| compound | symmetry | functional | heat of formation [eV atom⁻¹] | observed |
|---|---|---|---|---|
| HgKCl3 | Pnma, no. 62 | r²SCAN+rVV10 | -1.46 | HgKCl3 (phase not stated): formation enthalpy -671.1 kJ/mol |
| PbSe4 | P21, no. 4 | r²SCAN+rVV10 | -0.24 | - |
| Ti6Sb2O | P-3m1, no. 164 | PBEsol | -0.98 | - |
| Ni4ThDy | Pmmm, no. 47 | r2SCAN | -0.37 | - |
| Fe2Co3Al | P-3m1 | r2SCAN | -0.34 | - |
| Ru2AlSi | Fm-3m | r2SCAN | -0.76 | - |
| AlSi4C4N | P3m1, no. 156 | r2SCAN | -0.54 | - |
| Ba3MgHf6Ta2O21 | P63/mcm | r2SCAN | -3.50 | - |
| MnPdO4 | P2/m | r²SCAN+U | -1.16 | - |
| Cd2Te3I4 | P-3m1, no. 164 | r²SCAN+D4 | -0.44 | - |
| Al3S4 | Fd-3m, no. 227 | r2SCAN | -1.05 | - |
| VCaKO4 | Pna21, no. 33 | HSE06 | -2.66 | - |